Calculated properties

revPBE gives cubic CaF2 a static ε_r of 9.9. When it is measured, the static permittivity is 6.76 (fluorite, at 1 MHz).